{"compound": "ZrIr2Be2", "space_group": "I4/mmm", "method": "r²SCAN", "atomic volume [Å3/atom]": 13.7}
{"compound": "Na2NiO2", "space_group": "Immm", "method": "r²SCAN+rVV10", "magnetic moment per atom [μB per atom]": 0.00}